{"compound": "reaction Ni(dmap)2* → Ni(dmap)* + dmap* on Al/Ni-terminated NiAl(110)", "system": "dmap: 1-dimethylamino-2-propoxide", "method": "harmonic transition-state theory on optB88-vdW//rev-vdW-DF2", "remark": "the same calculation in rev-vdW-DF2 missed its lab check on barriers; the barrier may be far too high, as the path may not begin at the reactant's lowest pose; DFT didn't follow the whole path", "base-10 logarithm of the forward reaction rate constant in s⁻¹ at 200 °C": 3.9, "base-10 logarithm of the forward reaction rate constant in s⁻¹ at 300 °C": 5.3, "base-10 logarithm of the forward reaction rate constant in s⁻¹ at 400 °C": 6.3, "lg(k_rev/s⁻¹) at 300 °C, site-normalised, unit coverages": -6.0, "log10 of the reaction probability per incident gas molecule at 300 °C": 0.0}
{"compound": "Σ15 (5-12)[11-2] symmetric tilt grain boundary in rock-salt MgO", "method": "r²SCAN", "largest interstitial void radius, measured to the nearest nucleus [Å]": 2.58}
{"compound": "amorphous InGaZnO4 of low density (5.53 g/cm³)", "system": "In atom (neighbours O at 2.07, 2.10, 2.13, 2.21 and 2.23 Å; nearest metal Ga at 3.09 Å), defect-free, quenched sample 4", "method": "r2SCAN ΔSCF", "remark": "not checked against measurements; a learned potential made the glass", "ΔBE(In 3d) relative to the In mean in the defect-free film [eV]": -0.06}
{"compound": "lanthanum-doped wurtzite Al0.83Sc0.17N (12.5% of cation sites)", "system": "σ = 0, single SQS configuration, Al34Sc8La6N48", "method": "PBEsol", "remark": "the same calculation in r2SCAN+rVV10 missed its lab check", "ε∞ (E ⊥ c)": 5.82, "high-frequency relative permittivity ε∞ along c": 6.02}
{"compound": "dissociative electron attachment to gas-phase PCl producing P⁻ and Cl", "method": "B2GP-PLYP-D3(BJ)//ωB97X-D3(BJ)", "remark": "not checked against measurements", "0 K thermochemical limit for the reaction [eV]": 2.61}
{"compound": "H-covered Si(110)", "system": "band of the Si-H stretch of SiH bonded to Ge and two Si (one mode per cell) at the reacting site before the step H* + H* → H2(g) (at two bonded surface atoms (Ge-H and Ge-H)), 1.3 nm² cell", "method": "rev-vdW-DF2", "remark": "not checked against measurements", "IR intensity per cell from the dynamic dipole normal to the surface [km/mol]": 10}
{"compound": "a free-standing (111) film of 3 cation layers cut from polar orthorhombic (Pca21) Hf0.5Zr0.5O2", "system": "polar axis c, Hf and Zr in alternate planes, with 4 × (O replaced by 2 F) on each face per 45 Å² cell", "method": "one-shot HSE06 on r2SCAN+rVV10 orbitals and geometries", "remark": "this method missed its lab check; it may have no barrier to the lower form; only metastable; the k-mesh can miss a band edge", "ionisation potential from the bulk valence band maximum at the positively polarised face [eV]": 9.92, "E_vac − E_VBM(bulk) at the negative polar surface [eV]": 9.74}
{"compound": "free-standing (110) slab of monoclinic (P21/c) HfO2 with 8 cation layers", "system": "with 3 adsorbed HF per face in a 38 Å² surface unit cell", "method": "one-shot HSE06 on r2SCAN+rVV10 orbitals and geometries", "remark": "not checked against measurements; sensitive to the arrangement of H; the k-mesh can miss a band edge", "electron affinity from the bulk CBM, averaged over both surfaces [eV]": 3.00}
{"compound": "freestanding ZrO2 membrane with (111) faces and 2 cation layers, derived from the polar oIII polymorph (Pca2_1)", "system": "polar axis: c, cell area: 46 Å², adsorbed H2O: 4 per face, H⁺ moved from positive to negative face: 1", "method": "r2SCAN+rVV10", "remark": "the same calculation in HSE06 missed its lab check; some molecules are loosely bound and turn easily; sensitive to the arrangement of H; the k-mesh can miss a band edge", "ionisation potential from the bulk valence band maximum at the positively polarised face [eV]": 6.19, "E_vac − E_VBM(bulk) at the negative polar surface [eV]": 5.54}
{"compound": "reaction Mo(PhEt)2* → Mo(PhEt)* + PhEt* on Mo(110) precovered with 9.1 H per nm²", "system": "1.75 nm² cell, PhEt: ethylbenzene", "method": "r2SCAN+rVV10//rev-vdW-DF2", "remark": "the same calculation in rev-vdW-DF2 missed its lab check on clean surfaces' barriers; the path may rise further; any barrier to entering the layer is left out; only an estimate, as no saddle converged", "ETS relative to the gas-phase reactant [eV]": -1.11}
{"compound": "4H-CSi", "system": "carbon divacancy, hk configuration on C sites, total magnetic moment 0 μ_B for q = +2 and 1 μ_B for q = +1", "method": "r²SCAN", "remark": "such barriers missed their lab check, and real ones can be far lower", "Marcus electron-capture barrier, q = +2 [eV]": 0.76, "height of the crossing point above the initial-state minimum in the configuration coordinate diagram, hole capture at q = +1 [eV]": 0.10, "nonradiative hole capture barrier in the Marcus approximation, charge state +1 before capture [eV]": 0.06}
{"compound": "wurtzite AlN with Mg on 25% of the cation sites and Ti on 25% of the cation sites", "system": "stress-free, one quasi-random Al24Mg12Ti12N48 cell, uniform polarization reversal through the layered hexagonal structure", "method": "r2SCAN+rVV10", "average anion displacement relative to the cations [Å]": 1.076, "effective charge per anion over the polarisation reversal path [e]": -3.02}
{"compound": "single adatom of H on a one-layer-thick MoS2 sheet", "method": "rev-vdW-DF2", "remark": "the same calculation in r2SCAN+rVV10 missed its lab check on barriers", "hopping diffusion barrier E_hop along the lowest-barrier direction [eV]": 0.322}
{"compound": "reaction Ir(C2H4)2(Cp)* → Ir(cyclo[CCHCHCHCH])(C2H4)2* + H* on Ir(211) precovered with 5.5 H per nm²", "system": "surface cell area 1.82 nm²", "method": "harmonic transition-state theory on rev-vdW-DF2", "remark": "this method missed its lab check on clean surfaces' barriers; may be too fast, as any rise to the separated fragments isn't counted", "base-10 logarithm of the forward reaction rate constant in s⁻¹ at 200 °C": 5.0, "base-10 logarithm of the forward reaction rate constant in s⁻¹ at 300 °C": 6.6, "base-10 logarithm of the forward reaction rate constant in s⁻¹ at 400 °C": 7.7, "log10 of the reactive sticking coefficient at 300 °C, neglecting site blocking by the layer": 0.0}
{"compound": "2H-WS2", "space_group": "P63/mmc", "system": "interstitial H next to interstitial H, 2H polytype, at the measured lattice, charge 0, C2h symmetry, atom: one of the defect's two H, with 1 H as neighbours", "method": "r²SCAN", "largest eigenvalue of the on-site force-constant matrix (all other atoms held fixed) [eV/Å²]": 32.6, "intermediate principal value of the onsite force-constant tensor Φii (all other atoms clamped) [eV/Å²]": 1.33, "on-site IFC (softest axis, other atoms fixed) [eV/Å²]": 0.80, "harmonic ZPE(H) − ZPE(D) [meV]": 59}
{"compound": "InGaZnO4 (R3m) with Sb on 25% of the Ga sites (3.1×10²¹ cm⁻³)", "system": "crystal with Ga and Zn in separate layers, periodic array of neutral dopants, at the undoped r2SCAN lattice, no spin-orbit coupling", "method": "HSE06 on r2SCAN geometries", "remark": "not checked against measurements; one dopant per cell can't show mixed charge states", "number of free charge carriers in the host bands per impurity atom": 0.00}
{"compound": "Ir on Ti's site in amorphous Ti35Al15N50", "system": "mean over sites", "method": "r²SCAN", "remark": "a learned potential made the glass", "q_Bader(Ir) [e]": 0.04, "Ir Bader volume [Å3]": 19.5, "magnetic moment per Ir atom [μB]": 0.0, "minimum interatomic distance to Ir [Å]": 2.03}
{"compound": "threefold-coordinated Ga atom with one dangling bond and three N neighbours, near the interface between Al2O3 and Al0.25Ga0.75N(0001)", "system": "0.9 Å into the Al0.25Ga0.75N from interface 1, the Ga face, (0001), of Al0.25Ga0.75N against Al2O3, total charge 0, reaction: Ga• + HF → Ga-F + H", "method": "r²SCAN", "remark": "one path at one site in one model; the released atom ends up bonded, not free; not checked against measurements", "saddle-point energy relative to the neutral dangling bond and HF at infinite separation [eV]": 1.02, "energy of the final state with respect to the neutral dangling bond plus free HF [eV]": 0.39, "asymptotic reaction energy (separated reactants to separated products) [eV]": 0.35}
{"compound": "wurtzite OZn", "system": "H at an interstitial site, charge +1, atom: Zn with 4 O at 1.91 to 2.26 Å and 3 Zn at 2.74 Å, 2.1 Å from the defect", "method": "r2SCAN ΔSCF", "remark": "such values missed their lab check, which had only other elements", "Zn 2p core-level shift (CLS) referenced to the ideal bulk crystal [eV]": 1.10, "Zn 2p BE shift due to initial-state effects, relative to the perfect lattice [eV]": 1.36, "final-state term of the Zn 2p CLS (referenced to the defect-free bulk) [eV]": -0.26}
{"compound": "an isolated pair of neutral Na and Re atoms", "system": "lowest electronic state found, spin-unrestricted", "method": "scalar-relativistic r2SCAN", "⟨S²⟩ value at R = 2 Å": 6.13, "⟨S²⟩ value at R = 2.2 Å": 6.14, "⟨S²⟩ value at R = 2.4 Å": 6.17, "⟨S²⟩ value at R = 2.6 Å": 6.22}
{"compound": "intermediate of the gas-phase oxidative addition Cu(hfac) + Si2H6 → Cu(SiH3)2(hfac)", "system": "singlet, with both the old and the new bonds; hfac: hexafluoroacetylacetonate", "method": "PBE0-D3(BJ)//ωB97X-D3(BJ)", "remark": "not checked against measurements", "enthalpy at 298 K with respect to the infinitely separated reactants [kJ/mol]": -104.2}
{"compound": "fifth intermediate in the aqueous cleavage of the Ge-O bond of Ge(OH)2F-OSiH3 (a cluster model of SiGe's oxide) by HF with H3O⁺", "system": "3 further explicit waters, etchant at 1 mol/L, its parts already together, associative path; at this point: adduct", "method": "B3LYP-D4/C-PCM", "Ge–O_LG distance (LG: leaving group) [Å]": 1.954}
{"compound": "surface reaction SiH3Cl(a) → SiH3(a) + Cl(a) on the Si termination of hexagonal MoSi2(10-11)", "method": "harmonic transition-state theory on rev-vdW-DF2", "remark": "this method missed its lab check on barriers; the saddle is mainly another motion than the bond's breaking; further bonds break past the saddle", "base-10 logarithm of the forward reaction rate constant in s⁻¹ at 200 °C": 9.6, "base-10 logarithm of the forward reaction rate constant in s⁻¹ at 300 °C": 10.0, "base-10 logarithm of the forward reaction rate constant in s⁻¹ at 400 °C": 10.2, "lg(k_rev/s⁻¹) at 300 °C, site-normalised, unit coverages": 2.5, "log10 of the reaction probability per incident gas molecule at 300 °C": -2.2}
{"compound": "N_O in amorphous In-Ga oxide (In:Ga = 1:5)", "system": "on the site of a host O formerly bound to Ga (1.89 Å), Ga (1.93 Å), Ga (2.06 Å) and Ga (2.28 Å)", "method": "r²SCAN", "remark": "a learned potential made the glass; not checked against measurements, and a related check on crystals missed; a single hole may be bound too weakly; one site in one model; includes a lasting rearrangement of the glass", "effective correlation energy U [eV]": 0.29}
{"compound": "a-InGaZnO (In:Ga:Zn = 10:1:1)", "system": "O atom (bonded to 3 In and 1 Zn; 3.72 Å from the defect) at interstitial H (charge +1; as a hydroxyl; nearest metals Ga at 2.4 Å, In at 2.6 Å, In at 2.9 Å, In at 3.1 Å and In at 3.3 Å)", "method": "HSE06 on r2SCAN geometries", "remark": "such values missed their lab check; a learned potential made the glass; includes a lasting rearrangement of the glass", "oxygen-17 quadrupolar coupling C_Q [MHz]": 1.72}
{"compound": "bare, unpassivated (101) surface of the anatase polymorph of TiO2", "system": "surface O atom (bonded to 2 Ti, and to Si of the adsorbate; level with the adsorbate-free surface's top heavy atom) beside reacted SiMe3Cl (split into C3H9Si (on O) and Cl (on Ti)), adsorbed at a surface density of 0.86 × 10¹⁴ per cm²", "method": "HSE06 ΔSCF on r2SCAN+rVV10 geometries", "remark": "its lab check passed, but had no case like this; other products may be lower", "BE(O 1s) relative to E_vac of the surface prior to adsorption (single-line experimental calibration) [eV]": 536.79, "XPS chemical shift of O 1s from the substrate component [eV]": 1.14}
{"compound": "zinc-blende GaSb", "space_group": "F-43m, no. 216", "method": "PBEsol", "remark": "the host's gap nearly or wholly closes in this functional", "radial force constant kr between Ga and each of its 4 nearest Sb neighbours [eV/Å²]": 5.1}
{"compound": "vacancy-compensated Cd-doped Pca2₁ Hf0.5Zr0.5O2, Cd on 3.12% of cation sites and vacancies on 1.56% of O sites", "system": "zero external stress, one Zr16Hf15CdO63 SQS supercell, one domain, index 1 for the long axis and 3 for the polar axis, pointing along P relative to fluorite", "method": "LDA", "remark": "not checked against measurements", "piezoelectric tensor element e33 [C/m2]": -1.45, "piezoelectric tensor element e31 [C/m2]": -0.97, "piezoelectric tensor element e32 [C/m2]": -1.49, "piezoelectric tensor element e15 [C/m2]": -0.10, "piezoelectric tensor element e24 [C/m2]": 0.71}
{"compound": "InAs (F-43m) with O replacing 3.12% of the As atoms (5.6×10²⁰ cm⁻³)", "system": "periodically repeated neutral impurity, at the pure host's r2SCAN+rVV10 lattice constants, SOC not included", "method": "r²SCAN", "remark": "not checked against measurements; its carriers are neither clearly free nor bound; the conduction band edge is ill-defined", "E(lowest split CBM level, doped) − E_CBM(undoped) [eV]": -0.512, "spectral weight carried by the lowest level arising from the conduction-band-edge splitting [%]": 69, "ΔE of the second-lowest split CBM level (doped minus undoped) [eV]": 0.731, "spectral weight carried by the second-lowest level arising from the conduction-band-edge splitting [%]": 24}
{"compound": "oxygen vacancy in amorphous In–Zn–O (In:Zn = 5:1)", "system": "averaged over sites", "method": "DD-PBE0", "remark": "a learned potential made the glass; not checked against measurements; leaves out sites that trap nothing, so probably too deep for the whole film; some of its traps are shallow in r2SCAN, and may ionise in a larger cell", "(2+/0) thermodynamic transition level below the conduction band edge [eV]": -0.27, "depth of the ε(+2/0) transition level below the CBM, after any downhill hop at each charge [eV]": -0.56, "EC − ε(+2/0), both charge states at one site [eV]": -0.06}
{"compound": "hydroxylated alpha-Al2O3 (0001) carrying 15.3 × 10¹⁴ bridging OH/cm²", "system": "band of the antisymmetric Si-C stretch of CH3 bonded to Si (mixed with the rock of CH3 bonded to Si; 2 modes per cell) at the reacting site after the step O-H* + SiMe3Cl → O-SiMe3* + HCl, cell area 1.4 nm²", "method": "HSE06-D3(BJ)", "remark": "the product may have lower forms", "average length of the stretching bonds [Å]": 1.879}
{"compound": "MgCl2(10-14) slab", "system": "reaction Mg(NMe3)2* + 2 Cl* → Mg vacancy + MgCl2(NMe3)2(g) at a top Mg atom (originally bonded to 5 Cl), 1.56 nm² surface cell", "method": "rev-vdW-DF2//r2SCAN+rVV10", "remark": "not checked against measurements; a state may be metastable", "energy required for desorption of the etch product [eV]": 1.85}